PBE0 predicts that GaAl5As5P (#6) (remark: doubtful: it includes the strain energy of another functional's geometry) has a mixing energy relative to GaAl5As6 and GaAl5P6 in the Pmm2 structure of 1.852 meV/atom.

PBE0 predicts that GaAl5AsP5 (#25) (remark: doubtful: it includes the strain energy of another functional's geometry) has a mixing energy relative to GaAl5As6 and GaAl5P6 in the Pmm2 structure of 4.591 meV/atom.